Computed values

Task: estimate the r2SCAN+D3(BJ) result for ZrSe$_{2}$I$_{2}$ [P-1, No. 2].
Answer: ΔH$_{f}$ -1.19 eV per atom

Q: What does PBEsol give for Sc$_{8}$Ir$_{2}$CuAu$_{3}$In$_{2}$ [Pm, No. 6]?
A: The ΔH$_{f}$ is -0.72 eV per atom.